Computed values

HSE predicts that a Ni5As(110) slab (space group C2/m, no. 12) (8.1 Å film) has a computed Eg of 0.0 eV. MVS predicts that Ba2SiSe2S3 (space group Cm) has a computed Eg of 1.3 eV. HSE gives a ScNbGe(001) slab (space group I4/mmm, no. 139) (14.8 Å film) a computed Eg of 0.0 eV. r²SCAN+SOC gives the (100) surface of Cu8In (space group I4/mmm) (7.8 Å film) a computed Eg of 0.0 eV. HSE predicts that a scheelite LuNbO4(001) slab (space group I4_1/a, no. 88) (8.1 Å film) has a computed Eg of 5.3 eV. r²SCAN predicts that the (010) surface of Ba2PtAuAl4 (space group Amm2) (10.7 Å film) has a computed Eg of 0.0 eV. GGA-PBEsol predicts that BeZn2TeSe2 (space group Cm) has a computed Eg of 1.3 eV. HSE predicts that an Au5CuSn6(11-20) slab (space group P-31m, no. 162) (3.7 Å film) has a computed Eg of 0.0 eV. r²SCAN gives a TlInF3(100) slab (space group I4/mmm, no. 139) (8.6 Å film) a computed Eg of 2.9 eV. BEEF-vdW gives BaMoF6 (space group R-3, no. 148) a computed Eg of 0.0 eV. r²SCAN+SOC predicts that BaLaZn2Si2 (space group P-3m1, no. 164) has a computed Eg of 0.0 eV. TASK gives MgGa2S2Te2 (space group P1, no. 1) a computed Eg of 3.0 eV. TM gives HfTi2ZrO (space group P4/mmm) a computed Eg of 0.0 eV. HSE03 gives a (010) film of TiRu3Al2 (about 13 Å thick ({110} on the underlying cubic axes), with Ag for the outermost Al) a computed Eg of 0.0 eV. HSE gives Mg2Sc3Cu (space group P4/mmm) a computed Eg of 0.0 eV. HSE gives an InTeS(001) slab (space group Cmcm, no. 63) (14.2 Å film) a computed Eg of 0.0 eV. DFT-LDA gives a NiAl2(100) slab (space group I4/mmm, no. 139) (8.0 Å film) a computed Eg of 0.0 eV. EV93 gives a HgZn3S3Te(11-20) slab (space group P3m1, no. 156) (6.0 Å film) a computed Eg of 2.0 eV. AM05 predicts that a thin (11-20)-oriented layer of KPtF6 (about 7 Å thick, with Cl for the outermost F) has a computed Eg of 0.0 eV. GGA-PBEsol predicts that a Zr4AuAs(101) slab (space group P4/mcc, no. 124) (4.2 Å film) has a computed Eg of 0.0 eV. GGA-PBEsol gives HfTiGe2O8 (space group Imm2, no. 44) a computed Eg of 1.6 eV. MS2 predicts that InGa4AlAs3N3 (space group P1) (remark: doubtful: the gap is so narrow that the bands may be crossed or inverted) has a computed Eg of 0.1 eV. r²SCAN predicts that V4CuNi3 (space group Fmm2, no. 42) has a computed Eg of 0.0 eV. r²SCAN+D3(BJ)+SOC predicts that ScPt5Zn4 (space group P4/mmm, no. 123) has a computed Eg of 0.0 eV. r²SCAN predicts that the (001) surface of Ta3WRu2 (space group Imma) (6.7 Å film) has a computed Eg of 0.0 eV. SG4 gives a CoAuCu4Sn6(100) slab (space group C2/m, no. 12) (12.5 Å film) a computed Eg of 0.0 eV. HSE gives a ScAuAg(110) slab (space group P4/mmm, no. 123) (9.9 Å film) a computed Eg of 0.0 eV. HSE predicts that a FeB(100) slab (space group Cmcm, no. 63) (5.7 Å film) has a computed Eg of 0.0 eV. In the lab, bulk FeB (Pnma) shows a band gap of 0 eV (a metal, no gap). TPSS gives HfZrTi2Te6 (space group Pm, no. 6) a computed Eg of 0.0 eV. GGA-PBEsol predicts that the (110) surface of LiTl (space group Pm-3m) (21.7 Å film) has a computed Eg of 0.0 eV. HSE gives a Nb6Mn5Ru(001) slab (space group Immm, no. 71) (19.4 Å film) a computed Eg of 0.0 eV. DD-r²SCANH predicts that NaAg2Cl3 (space group I4/mmm, no. 139) has a computed Eg of 3.8 eV.